Calculated properties

Task: estimate the HSE06 result for ZrNF (R-3m).
Answer: theoretical minimum vertical gap between the valence and conduction bands 3.41 eV

Q: What does r²SCAN+U give for LiMnPO5 (R32)?
A: The theoretical minimum vertical gap between the valence and conduction bands is 2.20 eV.

Experimentally, BaCuSF (P4/nmm) has a band gap of 3.2 eV (P4/nmm, 298 K, bulk, undoped).
Task: estimate the HSE06 result for BaCuSF (P4/nmm).
Answer: theoretical minimum vertical gap between the valence and conduction bands 2.82 eV, mass density 5.45 g/cm³ and decomposition energy (negative if stable) -8 meV per atom

Task: estimate the HSE06 result for PbHgF3 (I4/mmm).
Answer: theoretical minimum vertical gap between the valence and conduction bands 3.76 eV